{"compound": "wurtzite AlN", "space_group": "P63mc", "system": "vacancy of Al next to interstitial H, charge +1, spin 3/2, about Cs symmetry, nucleus: Al with 4 N at 1.87 to 1.88 Å, 1.88 Å from the atom with the most spin, mean of 2 alike, the lower in isotropic coupling's size of 2 such", "method": "r2SCAN on HSE06 geometries", "remark": "a state with opposed spins is lower; the ground state is unsure; the sign means little, as η is near 1", "quadrupole coupling constant CQ(²⁷Al) [MHz]": -3.00}
{"compound": "α-Al2O3", "space_group": "R-3c", "system": "vacancy of Al, charge +2, spin 3/2, about C1 symmetry, nucleus: Al with 6 O at 1.82 to 2.00 Å, 3.49 Å from the atom with the most spin", "method": "PBEsol on HSE06 geometries", "remark": "a lower, rearranged state exists; the state is in doubt; the sign means little, as η is near 1", "quadrupole coupling constant CQ(²⁷Al) [MHz]": -3.38}